Computed values

[r2SCAN meta-GGA] Ga2Rh2Ba (I4/mmm): DOS at the Fermi level = 0.29 per eV per atom